Computed values

We ran RPBE//rev-vdW-DF2 on SiH3Cl(ads) → SiH3(ads) + Cl(ads) on WSi2(112) (tetragonal, Si termination, F precoverage 16.9 nm⁻²) (A = 1.24 nm²) (remark: the layer has a lower arrangement that the search missed; the surface itself rearranges; the layer rearranges into a higher form than its reference, and a lower one may exist; may include a further rebuilding of the surface; it binds differently on the clean surface) and found that its energy of the transition state less that on the clean surface, both relative to the gas is 4.74 eV.
When the reaction SiH3CH3* → SiH2CH3* + H* on Si-terminated PtSi(011) (axes b < a < c) precovered with 15.8 Si per nm² (1.58 nm² cell) is calculated with rev-vdW-DF2 (remark: this method missed its lab check on clean surfaces' barriers; the surface itself rearranges; the search may have missed a lower arrangement of the layer; it binds differently on the clean surface), the energy of the transition state less that on the clean surface, both relative to the gas is 0.35 eV.